Relaxed structures from a DFT study of In on P's site at the P core of the 90° Shockley partial in InP (F-43m)

They can include metastable forms and reference structures, such as a clean host or a free molecule. Learned potentials proposed many of the starting structures, and made any amorphous part.

The defect in the dipole's cell (In289P287), relaxed in r2SCAN:
576
Lattice="20.4103 -20.5032 0.021 22.9027 20.5032 -0.0398 0 0 16.707" pbc="T T T"
P 21.124 -7.259 0.002
P 28.246 -7.303 0.005
In 30.64 -6.508 0.025
In 8.952 -6.37 0.011
In 23.529 -6.4 0.001
P 30.599 -3.932 0.015
P 37.673 -3.871 0.032
P 8.852 -3.815 0.013
P 23.666 -3.838 -0.003
In 3.972 -2.984 0.004
In 18.913 -2.977 -0.002
P 19.352 -0.444 -0.007
In 1.135 0.426 0.003
In 8.194 0.404 0.034
P 22.081 2.995 -0.008
In 31.978 3.788 0.008
In 17.383 3.915 -0.002
In 24.503 3.861 -0.011
P 24.612 6.416 -0.008
P 31.912 6.364 -0.006
P 17.447 6.46 0.006
In 19.839 7.296 -0.004
In 27.038 7.25 -0.006
P 12.653 9.806 -0.01
P 19.846 9.848 0.004
P 27.063 9.813 -0.012
In 15.04 10.658 0.037
In 22.245 10.699 -0.011
In 29.483 10.67 -0.002
P 29.445 13.234 -0.021
P 22.188 13.255 -0.014
In 17.384 14.078 0.008
In 24.596 14.103 -0.024
In 19.645 17.516 -0.028
P 3.555 -0.445 0.067
P 14.996 13.22 0.092
In 33.012 -3.419 0.209
In 14.541 0.605 0.198
In 33.984 0.353 1.213
In 12.056 0.601 1.467
P 12.747 -3.719 1.927
P 36.303 -0.415 1.942
In 12.668 -6.297 2.026
In 25.37 0.44 1.993
In 40.883 0.459 2.048
P 33.256 2.829 2.041
P 11.434 3.046 2.016
In 35.658 3.823 2.047
In 6.769 3.895 2.031
In 13.794 3.95 2.048
P 35.569 6.393 2.048
In 9.078 7.284 2.031
In 23.232 17.513 2.049
P 22.873 20.06 2.048
P 17.637 -17.497 2.084
In 20.048 -16.65 2.092
P 19.922 -14.095 2.089
P 27.096 -14.06 2.066
In 22.326 -13.251 2.09
In 15.082 -13.22 2.088
P 15.054 -10.652 2.085
P 22.273 -10.696 2.089
P 29.46 -10.673 2.079
In 31.869 -9.878 2.092
In 10.219 -9.77 2.105
In 17.477 -9.803 2.091
In 24.669 -9.848 2.092
P 24.672 -7.297 2.093
P 31.852 -7.328 2.1
P 10.23 -7.183 2.096
P 17.512 -7.241 2.098
In 27.066 -6.481 2.101
In 19.934 -6.395 2.093
P 27.099 -3.933 2.097
P 5.228 -3.824 2.104
P 20.077 -3.836 2.098
In 29.467 -3.131 2.144
In 22.497 -2.964 2.082
In 7.649 -2.918 2.139
In 15.269 -2.922 2.058
In 36.519 -2.949 2.108
P 29.777 -0.616 2.108
P 15.901 -0.437 2.116
P 22.928 -0.426 2.06
In 4.802 0.429 2.131
In 18.269 0.436 2.107
P 4.406 2.975 2.07
P 18.513 2.993 2.084
P 25.731 2.982 2.06
In 28.203 3.788 2.055
In 20.906 3.862 2.084
P 21.011 6.419 2.084
P 28.267 6.361 2.069
P 13.849 6.486 2.082
In 30.708 7.2 2.104
In 16.25 7.281 2.093
In 23.415 7.28 2.08
P 16.248 9.831 2.112
P 23.443 9.839 2.079
P 30.719 9.79 2.081
In 18.64 10.683 2.091
In 25.857 10.691 2.073
P 18.584 13.238 2.091
P 25.817 13.252 2.067
In 20.977 14.099 2.075
In 28.235 14.118 2.07
P 20.84 16.653 2.062
In 34.221 -6.432 2.212
P 7.253 -0.378 2.253
P 34.134 -3.826 2.392
In 32.112 -0.341 2.98
P 12.322 -0.42 3.853
P 13.853 -7.184 4.148
In 11.639 -2.885 4.086
P 39.71 -0.414 4.135
In 37.294 0.506 4.087
P 14.931 2.98 4.12
P 7.887 3.105 4.142
In 10.276 3.942 4.114
In 24.518 3.851 4.149
In 39.34 3.876 4.14
P 10.267 6.485 4.122
In 34.32 7.222 4.142
In 27.05 7.263 4.146
P 29.514 13.296 4.149
P 24.443 16.645 4.142
In 19.65 17.539 4.147
P 21.24 -17.52 4.181
In 23.64 -16.667 4.183
P 16.308 -14.073 4.177
P 23.514 -14.113 4.179
In 25.909 -13.264 4.173
In 18.724 -13.231 4.179
P 11.421 -10.691 4.183
P 18.68 -10.675 4.177
P 25.849 -10.713 4.177
In 28.246 -9.895 4.174
In 13.833 -9.768 4.167
In 21.09 -9.83 4.179
P 28.226 -7.355 4.185
P 21.116 -7.273 4.18
In 30.636 -6.621 4.202
In 16.3 -6.361 4.183
In 23.516 -6.412 4.182
In 9.03 -6.244 4.187
P 30.568 -4.099 4.206
P 23.626 -3.857 4.181
P 37.693 -3.862 4.179
P 16.415 -3.797 4.191
P 9.066 -3.638 4.196
In 3.946 -2.995 4.181
In 18.877 -2.958 4.18
In 26.02 -3.001 4.191
P 3.56 -0.451 4.174
P 26.333 -0.455 4.172
P 19.345 -0.428 4.236
In 1.159 0.433 4.155
In 14.715 0.406 4.192
In 21.771 0.442 4.177
In 28.704 0.414 4.156
P 29.398 2.894 4.166
P 22.095 2.991 4.165
P 36.912 3.032 4.153
In 31.96 3.586 4.184
In 17.317 3.843 4.163
P 31.925 6.221 4.171
P 17.413 6.404 4.177
P 24.626 6.414 4.157
In 12.662 7.298 4.169
In 19.809 7.262 4.17
P 12.647 9.841 4.175
P 19.829 9.819 4.173
P 27.089 9.834 4.153
In 15.047 10.654 4.195
In 22.228 10.681 4.165
In 29.514 10.711 4.156
P 15.019 13.207 4.239
P 22.177 13.238 4.161
In 17.399 14.087 4.18
In 24.582 14.091 4.152
In 8.373 0.587 4.381
In 32.853 -3.187 4.587
P 32.057 -0.751 5.48
In 10.855 0.591 5.653
P 29.952 -0.696 6.111
P 36.135 -0.476 6.131
In 40.918 0.451 6.205
P 11.444 3.04 6.176
P 25.704 2.998 6.249
In 20.895 3.847 6.248
In 28.161 3.836 6.224
In 13.832 3.865 6.223
P 13.844 6.423 6.237
P 28.251 6.394 6.239
P 35.567 6.414 6.244
In 30.702 7.197 6.232
In 9.074 7.269 6.224
In 23.411 7.266 6.243
P 23.438 9.826 6.249
P 30.716 9.787 6.235
In 25.852 10.674 6.239
P 25.807 13.234 6.236
In 20.979 14.097 6.25
In 28.223 14.095 6.229
P 20.843 16.652 6.234
In 23.236 17.518 6.233
P 22.921 20.072 6.223
P 17.635 -17.506 6.274
In 20.047 -16.654 6.274
P 19.918 -14.098 6.271
P 27.091 -14.071 6.276
In 22.324 -13.255 6.27
In 15.083 -13.215 6.262
P 15.052 -10.651 6.252
P 22.272 -10.698 6.27
P 29.453 -10.687 6.266
In 31.856 -9.886 6.294
In 10.218 -9.778 6.267
In 17.476 -9.811 6.263
In 24.668 -9.848 6.263
P 17.513 -7.253 6.258
P 24.674 -7.297 6.27
P 31.846 -7.345 6.306
P 10.228 -7.19 6.271
In 27.073 -6.492 6.278
In 19.933 -6.403 6.267
In 12.664 -6.302 6.26
P 5.207 -3.855 6.258
P 27.1 -3.945 6.286
P 20.068 -3.848 6.263
P 12.733 -3.718 6.267
In 29.481 -3.2 6.3
In 22.482 -2.978 6.274
In 36.531 -3.016 6.27
In 7.616 -2.927 6.261
In 15.234 -2.908 6.301
P 7.006 -0.437 6.313
P 22.891 -0.439 6.281
In 4.64 0.42 6.298
In 18.108 0.442 6.31
In 25.279 0.467 6.283
P 4.394 2.978 6.258
P 18.488 2.987 6.255
In 6.767 3.881 6.258
In 35.682 3.86 6.265
P 21.005 6.409 6.255
In 16.234 7.268 6.263
P 16.238 9.823 6.282
In 18.636 10.667 6.26
P 18.59 13.221 6.259
In 34.241 -6.547 6.375
P 15.651 -0.371 6.417
P 33.261 2.926 6.376
P 34.227 -4.005 6.5
In 33.868 0.482 6.857
P 10.585 -0.436 8.026
In 37.362 0.394 8.186
In 25.905 -13.207 8.349
In 13.839 -9.8 8.348
P 13.884 -7.231 8.325
P 16.462 -3.839 8.349
In 11.267 -2.905 8.258
P 26.543 -0.439 8.299
P 39.76 -0.448 8.291
In 29.001 0.428 8.278
In 21.729 0.453 8.349
P 36.896 2.934 8.338
P 7.945 2.977 8.322
P 22.075 2.998 8.344
P 29.381 2.958 8.31
P 15.011 3.114 8.336
In 10.303 3.89 8.276
In 17.383 3.915 8.348
In 24.498 3.867 8.335
In 39.311 3.855 8.325
P 10.264 6.438 8.304
P 24.608 6.421 8.339
In 12.664 7.245 8.328
In 34.312 7.248 8.333
In 19.838 7.294 8.346
In 27.034 7.255 8.331
P 12.655 9.788 8.342
P 27.061 9.816 8.332
In 22.243 10.694 8.34
In 29.485 10.661 8.323
P 29.446 13.227 8.32
P 22.187 13.25 8.339
In 17.396 14.041 8.35
In 24.596 14.097 8.329
P 24.465 16.652 8.32
In 19.649 17.501 8.328
P 21.243 -17.522 8.362
In 23.636 -16.659 8.364
P 16.287 -14.089 8.356
P 23.523 -14.1 8.359
In 18.707 -13.238 8.359
P 11.415 -10.672 8.365
P 18.671 -10.677 8.356
P 25.874 -10.657 8.353
In 21.084 -9.826 8.357
In 28.278 -9.831 8.352
P 21.117 -7.266 8.36
P 28.297 -7.276 8.361
In 30.699 -6.451 8.386
In 8.951 -6.372 8.36
In 16.32 -6.393 8.351
In 23.523 -6.406 8.361
P 30.781 -3.888 8.374
P 37.694 -3.914 8.356
P 8.852 -3.817 8.364
P 23.646 -3.845 8.364
In 3.975 -2.988 8.359
In 18.9 -2.979 8.358
In 26.044 -2.971 8.368
P 3.571 -0.448 8.43
P 19.334 -0.445 8.354
In 1.159 0.429 8.38
In 8.197 0.402 8.386
In 31.867 3.761 8.401
P 31.891 6.34 8.352
P 17.445 6.461 8.352
P 19.842 9.847 8.353
In 15.048 10.624 8.386
P 15.014 13.172 8.446
In 14.543 0.603 8.549
In 33.181 -3.076 8.629
P 33.949 -0.616 9.269
In 12.057 0.597 9.818
P 36.012 -0.619 10.128
P 12.745 -3.716 10.281
P 17.646 -17.506 10.439
In 20.055 -16.647 10.447
P 19.922 -14.093 10.443
P 27.093 -14.064 10.421
In 15.035 -13.266 10.444
In 22.328 -13.242 10.443
P 15.034 -10.686 10.441
P 22.285 -10.685 10.441
P 29.452 -10.686 10.434
In 31.862 -9.912 10.444
In 17.459 -9.824 10.446
In 24.683 -9.826 10.443
P 24.709 -7.27 10.442
P 10.229 -7.176 10.448
In 19.925 -6.404 10.449
In 27.107 -6.43 10.44
In 12.667 -6.294 10.38
P 27.206 -3.871 10.435
In 22.482 -2.965 10.445
In 29.601 -3.049 10.442
In 15.265 -2.921 10.415
P 30.02 -0.51 10.381
P 22.901 -0.424 10.431
In 40.865 0.448 10.4
In 25.33 0.452 10.38
P 4.41 2.972 10.425
P 11.435 3.042 10.369
P 18.512 2.998 10.438
P 25.703 2.993 10.418
In 35.556 3.716 10.415
In 28.159 3.827 10.42
In 6.771 3.892 10.385
In 13.796 3.945 10.402
In 20.907 3.866 10.44
P 35.514 6.315 10.408
P 21.01 6.424 10.439
P 28.247 6.392 10.421
P 13.85 6.479 10.437
In 30.679 7.245 10.438
In 9.074 7.274 10.385
In 16.254 7.268 10.448
In 23.416 7.28 10.434
P 23.443 9.839 10.432
P 30.709 9.822 10.423
In 18.641 10.675 10.448
In 25.858 10.687 10.425
P 25.819 13.248 10.42
In 20.977 14.089 10.431
In 28.237 14.112 10.416
P 20.842 16.644 10.419
In 23.233 17.509 10.405
P 22.86 20.055 10.402
In 10.217 -9.761 10.455
P 31.845 -7.374 10.453
P 17.503 -7.257 10.453
P 5.232 -3.83 10.456
P 20.066 -3.842 10.457
In 36.518 -3.13 10.464
In 7.652 -2.92 10.492
P 15.897 -0.435 10.473
In 4.817 0.427 10.49
In 18.263 0.441 10.47
P 33.033 2.887 10.54
P 16.252 9.815 10.47
P 18.585 13.229 10.452
In 34.22 -6.538 10.57
P 7.263 -0.381 10.608
P 34.165 -4.001 10.748
In 32.328 0.432 10.969
P 12.32 -0.417 12.207
In 11.639 -2.881 12.441
P 39.593 -0.433 12.421
In 28.816 0.43 12.411
In 37.112 0.424 12.383
P 21.25 -17.521 12.529
In 23.647 -16.662 12.535
P 16.287 -14.1 12.525
P 23.517 -14.108 12.53
In 25.91 -13.257 12.526
In 18.707 -13.245 12.528
P 11.423 -10.673 12.534
P 18.677 -10.684 12.528
P 25.853 -10.704 12.529
In 28.248 -9.882 12.524
In 13.835 -9.762 12.519
In 21.088 -9.831 12.529
P 21.127 -7.271 12.528
P 28.237 -7.339 12.53
P 13.854 -7.178 12.501
In 30.648 -6.611 12.54
In 16.301 -6.359 12.536
In 23.528 -6.404 12.525
In 9.031 -6.238 12.54
P 30.626 -4.088 12.509
P 16.414 -3.796 12.546
P 23.659 -3.847 12.522
In 3.948 -3 12.534
In 18.875 -2.956 12.538
In 26.058 -2.983 12.512
P 3.563 -0.455 12.523
P 26.428 -0.439 12.497
In 1.165 0.431 12.498
In 14.712 0.408 12.549
In 21.766 0.448 12.55
P 29.362 2.947 12.521
P 14.931 2.981 12.477
P 22.092 2.996 12.525
P 36.875 2.971 12.477
P 7.888 3.102 12.496
In 17.318 3.844 12.521
In 39.309 3.843 12.473
In 10.277 3.936 12.468
In 24.514 3.859 12.517
P 17.415 6.404 12.539
P 24.624 6.421 12.518
P 31.881 6.38 12.547
P 10.267 6.479 12.475
In 34.319 7.245 12.499
In 12.662 7.287 12.525
In 19.81 7.264 12.529
In 27.048 7.271 12.516
P 12.647 9.827 12.531
P 19.829 9.822 12.536
P 27.088 9.841 12.511
In 22.231 10.679 12.523
In 29.508 10.727 12.509
P 22.178 13.236 12.519
P 29.513 13.307 12.502
In 17.398 14.063 12.549
In 24.585 14.087 12.507
P 24.446 16.641 12.496
In 19.641 17.531 12.495
P 37.694 -3.887 12.576
P 9.066 -3.634 12.551
P 19.341 -0.424 12.598
In 31.85 3.812 12.606
In 15.054 10.618 12.565
P 15.03 13.161 12.61
In 8.376 0.585 12.739
In 32.899 -3.107 12.795
P 32.235 -0.632 13.422
In 10.856 0.591 14.012
P 30.176 -0.645 14.306
In 29.53 -3.126 14.544
P 36.124 -0.459 14.528
In 40.874 0.444 14.491
P 11.444 3.041 14.533
P 22.893 20.072 14.541
P 17.632 -17.509 14.599
In 20.045 -16.657 14.613
P 19.917 -14.099 14.617
P 27.091 -14.071 14.627
In 22.323 -13.251 14.619
In 15.085 -13.213 14.612
P 22.276 -10.692 14.619
P 29.452 -10.685 14.615
P 15.057 -10.647 14.601
In 31.855 -9.883 14.642
In 10.222 -9.762 14.622
In 17.482 -9.808 14.614
In 24.673 -9.835 14.612
P 24.688 -7.281 14.617
P 10.23 -7.177 14.625
P 17.522 -7.249 14.608
In 27.085 -6.458 14.613
In 19.942 -6.398 14.615
In 12.667 -6.294 14.612
P 5.208 -3.854 14.615
P 27.148 -3.904 14.612
P 20.086 -3.843 14.61
P 12.734 -3.711 14.622
In 22.505 -2.972 14.613
In 7.616 -2.926 14.616
P 22.942 -0.435 14.624
In 4.638 0.419 14.649
In 25.35 0.457 14.616
P 4.394 2.977 14.61
P 18.488 2.989 14.614
P 25.709 2.999 14.612
P 33.232 2.962 14.63
In 28.162 3.833 14.609
In 6.767 3.881 14.611
In 13.832 3.866 14.58
In 20.895 3.851 14.608
In 35.651 3.853 14.589
P 13.845 6.424 14.597
P 21.006 6.412 14.614
P 28.251 6.398 14.61
P 35.573 6.416 14.584
In 9.074 7.27 14.574
In 16.236 7.264 14.628
In 23.413 7.268 14.606
In 30.678 7.269 14.63
P 23.441 9.828 14.608
P 30.707 9.84 14.605
In 18.636 10.672 14.625
In 25.855 10.675 14.601
P 18.587 13.227 14.635
P 25.809 13.235 14.594
In 20.977 14.101 14.604
In 28.224 14.096 14.588
P 20.837 16.657 14.586
In 23.231 17.52 14.581
P 31.836 -7.338 14.656
In 34.232 -6.535 14.706
In 36.525 -2.982 14.652
In 15.235 -2.904 14.656
P 7.004 -0.437 14.668
In 18.105 0.444 14.669
P 16.242 9.818 14.658
P 34.193 -3.966 14.786
P 15.649 -0.367 14.774
In 33.771 0.466 15.136
P 10.582 -0.435 16.385
In 37.436 0.444 16.546
In 11.267 -2.904 16.614
P 26.642 -0.439 16.624
P 39.816 -0.434 16.619
In 29.154 0.419 16.568
In 10.303 3.896 16.63
P 21.231 -17.524 16.708
In 23.627 -16.665 16.714
P 16.306 -14.071 16.702
P 23.516 -14.106 16.709
In 18.723 -13.227 16.708
In 25.898 -13.217 16.7
P 11.426 -10.654 16.714
P 18.68 -10.667 16.708
P 25.859 -10.67 16.704
In 28.262 -9.855 16.701
In 13.85 -9.787 16.695
In 21.092 -9.819 16.708
P 13.891 -7.22 16.676
In 16.328 -6.386 16.7
P 16.472 -3.833 16.698
In 26.068 -2.959 16.697
In 21.754 0.448 16.686
P 7.945 2.981 16.676
P 29.468 2.955 16.661
P 36.921 2.979 16.653
P 15.01 3.116 16.692
In 39.329 3.874 16.657
P 10.265 6.445 16.656
In 12.664 7.259 16.683
In 34.333 7.268 16.675
P 24.462 16.658 16.669
